Calculated properties

Formula	Case	Functional	Remark	Minimum adsorbate–surface H–Rh distance [Å]	Adsorbate H–H bond length [Å]
H2 adsorbed on Rh(111) precovered with 4.0 CHC per nm²	1.01 nm² cell	rev-vdW-DF2	the surface itself rearranges; an adsorbed state may be short-lived	1.70	0.91